{"formula": "interstitial O in amorphous In-Ga-Zn oxide (In:Ga:Zn = 2:1:3)", "case": "at a site where it rests at charge 0 as a peroxide ion, with O bonded to Zn at 1.95 Å, Zn at 1.97 Å, Zn at 2.43 Å, and O bonded to Zn at 1.95 Å, In at 2.22 Å", "xc": "HISS", "remark": "a learned potential made the glass; not checked against measurements, and a related check on crystals missed; a single hole may be bound too weakly; one site in one model; a lower form of another sort isn't counted", "effective correlation energy U [eV]": -2.13}
{"formula": "V_O in amorphous In-Ga-Zn-O (In:Ga:Zn = 1:1:2 at. ratio)", "case": "162-atom sample no. 2", "xc": "HISS + transition-state theory with r2SCAN prefactors", "remark": "a learned potential made the glass; not checked against measurements; the highest saddle's energy is only estimated", "Arrhenius Ea of defect diffusivity D, charge +2, 100–400 °C [eV]": 1.42, "log10 D0 (cm²/s), q = +2, 100–400 °C": -1.3}
{"formula": "CH3CHNC(CH3)NC(CH2)CH3* → CH3C(CH2)NC(CH3)NCCH3* + H* step on the Ni-terminated δ-Ni2Si(100) slab (axes b < a < c)", "xc": "r2SCAN+rVV10//rev-vdW-DF2", "remark": "the same calculation in rev-vdW-DF2 missed its lab check", "activation barrier relative to the adsorbed reactant [eV]": 0.97, "transition-state energy relative to the gas-phase reactant [eV]": -2.56}
{"formula": "an SnS-type monolayer of SnS", "case": "at -2% biaxial strain, relaxed from a polar start", "xc": "DFT (r2SCAN)", "remark": "not checked against measurements", "lattice constant along the armchair (AC) axis [Å]": 4.395, "zigzag lattice constant [Å]": 3.868, "out-of-plane distance Δz between the two surface atomic planes [Å]": 3.01, "armchair component of the polar cation displacement [Å]": 0.452, "2D electric polarization in the plane of the sheet [pC/m]": 374, "Z_eff per metal atom over its polar displacement [e]": 4.4}
{"formula": "decomposition of the MoI adsorbate to Mo and I adatoms on molybdenum (110)", "xc": "RPBE//rev-vdW-DF2", "remark": "this method puts whole depositions too far uphill", "reaction energy with each species adsorbed separately [eV]": -0.15}
{"formula": "dissociation of SiOC(CH3)(CHC(CH3)(O))* into acac* and Si* on Cu(111)", "case": "acac: acetylacetonate", "xc": "rev-vdW-DF2", "remark": "this method missed its lab check", "activation barrier relative to the adsorbed reactant [eV]": 0.76}
{"formula": "freestanding (111)-oriented monoclinic HfO2 (P21/c) thin film with a thickness of 5 cation layers", "case": "with 3 H2O taken up on each face per 49 Å² cell", "xc": "r2SCAN+rVV10", "remark": "not checked against measurements", "interlayer relaxation between cation layers 1 and 2 relative to the bulk (numbered from the surface, averaged over both faces) [%]": 0.4, "interlayer relaxation between cation layers 2 and 3 relative to the bulk (numbered from the surface, averaged over both faces) [%]": 0.2}
{"formula": "otherwise H-covered Si(111)", "case": "band of the umbrella of SiH3 bonded to Si (one mode per cell) at the reacting site after the step SiH4(g) → SiH3* + H* (at two neighbouring top atoms (bare Si and bare Si)), 1.2 nm² cell", "xc": "r2SCAN+rVV10", "remark": "the product may have lower forms", "harmonic frequency ω [cm⁻¹]": 860, "harmonic wavenumber after deuteration (H → D) [cm⁻¹]": 639}